{"compound": "water-solvated [In(NO3)3(H2O)3] complex", "system": "octahedral, singlet, ligand bound by 3 O; ligand, in any protonation state: nitrate", "method": "B3LYP-D4/C-PCM with no outer waters", "highest harmonic frequency [cm-1]": 3790}
{"compound": "SiHF* -> SiF* + H* on δ-Ni2Si(100) with Ni termination, in the b < a < c setting", "method": "r2SCAN+rVV10//rev-vdW-DF2", "remark": "not checked against measurements", "reaction energy relative to isolated adsorbed species, without coadsorbate interactions [eV]": 0.37}
{"compound": "bare Si(100), with buckled dimers (p(2×2))", "system": "Hf atom (bonded to 3 N and 5 C, and to Si of the surface) of intact adsorbed HfCp(NMe2)3, coverage 0.85 per nm²", "method": "PBEsol ΔSCF on r2SCAN+rVV10 geometries", "remark": "not checked against measurements; partly dissociated, with a bond stretched by over 18%; less sure, as electrons probably drifted into a level that the hole pulls down; less sure for a transition metal in a compound", "Hf 4f7/2 XPS chemical shift relative to hafnium bonded to 3 N and 5 C in gaseous cyclopentadienyl tris(dimethylamino)hafnium [eV]": 1.07}
{"compound": "amorphous InGaZnO4 with a low mass density of 5.24 g cm⁻³", "system": "O atom (bonded to 1 In and 3 Zn; to 2 In and 2 Zn without the defect; 3.93 Å from the defect) at an O vacancy (charge +2; the missing O was bonded to 1 In, 1 Ga and 1 Zn; nearest metals In at 2.2 Å, Zn at 2.2 Å, Ga at 2.8 Å, Zn at 3.1 Å and In at 3.5 Å)", "method": "LAK on r2SCAN geometries", "remark": "such values missed their lab check; a learned potential made the glass; includes a lasting rearrangement of the glass", "oxygen-17 quadrupolar coupling C_Q [MHz]": -2.93}
{"compound": "wurtzite GaN", "space_group": "P63mc", "system": "F on N's site, charge +2, no free-carrier scattering, 1e20 defects/cm³", "method": "HSE06 (partly with r2SCAN force constants) + T-matrix and Boltzmann transport", "remark": "the same calculation in r2SCAN missed its lab check on dopants that give free carriers; the defect's scattering is probably a little low", "mode-averaged phonon-defect scattering rate at ν = 1 THz [ns⁻¹]": 0.056, "mode-averaged phonon-defect scattering rate at ν = 1.5 THz [ns⁻¹]": 0.35, "mode-averaged phonon-defect scattering rate at ν = 2 THz [ns⁻¹]": 1.6, "mode-averaged phonon-defect scattering rate at ν = 3 THz [ns⁻¹]": 76, "mode-averaged phonon-defect scattering rate at ν = 4 THz [ns⁻¹]": 83, "mode-averaged phonon-defect scattering rate at ν = 6 THz [ns⁻¹]": 73}
{"compound": "amorphous HfO2 with an unpassivated surface", "system": "reaction Hf* + 4 CH3OH(g) → Hf vacancy holding 4 H + Hf(OCH3)4(g) at a top Hf atom (originally bonded to 5 O), 1.19 nm² surface cell", "method": "r2SCAN+rVV10", "remark": "this method missed its lab check on which materials etch; one patch of a glass that a learned potential made", "overall reaction energy, normalised to the number of atoms removed [eV]": -2.07}
{"compound": "the reaction BN* → B* + N* on Si-terminated C54-TiSi2(111)", "method": "RPBE//rev-vdW-DF2", "remark": "not checked against measurements; the surface itself rearranges", "reaction energy relative to isolated adsorbed species, without coadsorbate interactions [eV]": -0.08}
{"compound": "reaction [TiF5(H2O)]⁻ + F⁻ ⇌ [TiF6]²⁻ + H2O in aqueous solution", "method": "ωB97M-V/SMD//B3LYP-D4 with 12 explicit outer waters plus a DLPNO-CCSD(T) correction found without them", "remark": "the same calculation in ωB97M-V/SMD missed its lab check; the method's mean absolute error on like measurements is 2.3 log units", "log K for binding at 25 °C": 3.3}